Computed values

K2BaMo2O8 (R-3m) / r²SCAN / ΔHf -2.51 eV atom⁻¹
V3CP (Cmcm) / r²SCAN / ΔHf -0.79 eV atom⁻¹
Tl2TeCl6 (Fm-3m) / r²SCAN+rVV10 / ΔHf -1.03 eV atom⁻¹
Ca(BF4)2 (C2/m) / r²SCAN+rVV10 / ΔHf -3.45 eV atom⁻¹
alpha-PbO2-type GeO2 / r²SCAN / ΔHf -1.78 eV atom⁻¹ [experiment: GeO2 (phase not stated): formation enthalpy -131.7 kcal/mol (298 K)]
Ba3Zn5In2O11 (F-43m) / r²SCAN / ΔHf -2.07 eV atom⁻¹
Ruddlesden–Popper NaPrTiO4 / r²SCAN / ΔHf -3.20 eV atom⁻¹
Mg3SeS2 (Cc) / r²SCAN / ΔHf -1.58 eV atom⁻¹